{"compound": "copper tin oxide (Cu₂SnO₅)", "space_group": "C2/c", "method": "r2SCAN", "net moment [μB/atom]": 0.00}
{"compound": "silver aluminum oxide (AgAlO₂)", "space_group": "C2/m", "method": "r2SCAN", "net moment [μB/atom]": 0.00}